DFT results

Phosphorus on the sulfur site (site 1 of 3) in ordered In$_{0.625}$Ga$_{0.375}$Se$_{0.625}$S$_{0.375}$ [P3m1] (1 in 9) was studied in HISS (remark: doubtful), where its total spin magnetic moment of the cell equals 1 μ_B.

Within MS1, Ga substituting for V in Sr3V2O8 [R-3m] (1 in 4) is found to have a total spin magnetic moment of the cell of 2.004 μ_B and a largest atomic spin magnetic moment of 0.465 μ_B.